formula, theory, remark, thermochemical threshold at 0 K [eV]
gas-phase dissociative ionization e⁻ + AlH3(PMe3) → AlH3 + PMe3⁺ + 2 e⁻, ωB97M-V//ωB97X-D3(BJ), not checked against measurements, 8.86
gas-phase dissociative ionization e⁻ + CrMe → Cr + CH3⁺ + 2 e⁻, r2SCAN-D4//ωB97X-D3(BJ), not checked against measurements, 11.98